crystal & space group & functional & electrons per atom (filled shells, La 5d) & band centre from the Fermi level (filled shells, La 5d) [eV] & electrons per atom (filled shells, La 4f) & band centre from the Fermi level (filled shells, La 4f) [eV] & electrons per atom (filled shells, Al 3p) & band centre from the Fermi level (filled shells, Al 3p) [eV] \\
\hline
Al₃LaGe₂ & P6₃/mmc & r2SCAN meta-GGA & 2.3 & -2.73 & 0.2 & -1.20 & 1.9 & -4.50 \\